Computed values

Crystal  Space group  Functional  Magnetic moment [μB/atom]
Cu3La4O4S4  I-42m  r2SCAN meta-GGA  0.00